Computed values

aluminum nitride(11-20) (slab thickness = 9.4 Å) was studied in PBEsol (remark: doubtful: it includes the strain energy of another functional's geometry), where its surface energy equals 2.39 J/m2.

Al substituting for Ga (site 3 of 5) in InGa5P6 (space group P3m1) (1 in 15) was studied in LDA (remark: doubtful: it includes the strain energy of another functional's geometry), where its substitution energy equals -0.46 eV.

Within r2SCAN, substitutional N on the O site (site 5 of 5) in titanium orthosilicate (space group C2, #5) (N doping level: 4.17%) is found to have a net spin moment of the cell of 1 μB and a largest spin moment on one atom of 0.542 μB.

Within r2SCAN, substitutional As on the Ge site (next to 3 Ge and 1 Sn) in Ge2Sn (space group P3m1, #156) (1 in every 16 substituted) is found to have a lattice constant a of 4.263 Å, a lattice constant c of 10.34 Å, a mean distance from the doped site to its 4 nearest neighbours of 2.634 Å and a change in volume per atom of 1.002 %.